Computed values

r2SCAN on r2SCAN+rVV10 geometries gives a surface Si atom (bonded to 4 Ni and Si, and to F and Mo of the adsorbate; 0.1 Å above the adsorbate-free surface's top heavy atom) beside reacted MoF6 (split into F4Mo (on Ni and Si) and 2 × F (on Si)) on bare, unpassivated NiSi(010) (space group No. 62, Pnma setting, b shortest) (0.89 nm⁻² coverage) (remark: the thin slab distorts; the surface is metastable, as it has a lower form; other products may be lower) a Bader effective charge of silicon in the ground state of 0.89 e and a final-state Bader charge of Si, including the core-hole charge of 0.21 e. r2SCAN on r2SCAN+rVV10 geometries predicts that a Si atom (in C5H15N2Si; bonded to 2 N and C, and to N of the surface) of the adsorbed product of the step N-H* + SiMe2(NMe2)2 → N-SiMe(NMe2)2* + CH4 on β-Si$_3$N$_4$ (0001) with surface densities of 6.0 nm⁻² for NH$_2$ and 6.0 nm⁻² for NH (0.67 nm⁻² coverage) (remark: the product may have lower forms) has a Bader effective charge of silicon in the ground state of 3.01 e, a final-state Bader charge of Si, including the core-hole charge of 2.78 e and a core-hole-induced increase in the adsorbate's Bader electron count (overestimates CT) of 0.31. r2SCAN meta-GGA predicts that F replacing C (F$_\text{C}$) in 4H-carborundum (P6$_3$mc) (4H polytype, charge -1, on the C site with 4 Si at 1.88 to 1.90 Å, atom: Si with 3 C at 1.85 Å and 3 Si at 2.50 to 2.52 Å, 2.5 Å from the defect) has a ground-state partial charge on silicon from Bader analysis of 1.93 e and a change in Si Bader charge relative to the perfect crystal of -0.80 e. r2SCAN on r2SCAN+rVV10 geometries predicts that a surface Si atom (bonded to 2 Co and Si, and to O of the adsorbate; 0.2 Å above the adsorbate-free surface's top heavy atom; one of 2 alike) beside reacted O2 (split into 2 × O (on Si)) on (111)-oriented CoSi$_2$ with a bare surface ending in the atomic planes Si, Co, Si (0.91 nm⁻² coverage) (remark: other products may be lower) has a Bader effective charge of silicon in the ground state of 1.11 e and a final-state Bader charge of Si, including the core-hole charge of 0.47 e. r2SCAN meta-GGA gives titanium disilicide (TiSi$_2$) (Fddd) (C54 phase, b < a < c) a Bader charge of Si (on the site beside 5 Si and 5 Ti) of -0.61 e and a Bader charge of Ti (on the site beside 10 Si) of 1.21 e. r2SCAN on r2SCAN+rVV10 geometries predicts that a surface Si atom (bonded to 3 Ge; 0.9 Å below the surface's top heavy atom) of p(2×2) asymmetric-dimer phase of clean Si$_{0.5}$Ge$_{0.5}$(100) (remark: one random arrangement of the alloy; less sure, as electrons probably drifted into a level that the hole pulls down) has a final-state Bader charge of Si, including the core-hole charge of -0.48 e. r2SCAN meta-GGA gives Al on Si's site next to a vacancy of O in α-quartz SiO2 (P3221) (charge +1) a net atomic charge from Bader analysis for one Si atom 3.3 Å from the center of the defect of 3.23 e, a net atomic charge from Bader analysis for one O atom 3.6 Å from the center of the defect of -1.61 e, a net atomic charge from Bader analysis for one Si atom 3.8 Å from the center of the defect of 3.23 e, a net atomic charge from Bader analysis for one O atom 4.1 Å from the center of the defect of -1.66 e, a net atomic charge from Bader analysis for one Si atom 4.2 Å from the center of the defect of 3.22 e and a net atomic charge from Bader analysis for one O atom 4.8 Å from the center of the defect of -1.61 e. r2SCAN on r2SCAN+rVV10 geometries gives a surface Si atom (bonded to H and 2 Si, and to O of the adsorbate; 0.1 Å above the adsorbate-free surface's top heavy atom; one of 2 alike) beside reacted H2O2 (split into O (on Si) and H2O (with no bond to the surface)) on hydrogen-passivated Si(100)-2×1 surface with a single H on every dimer atom (0.85 nm⁻² coverage) (remark: other products may be lower) a Bader effective charge of silicon in the ground state of 1.48 e and a final-state Bader charge of Si, including the core-hole charge of 0.49 e.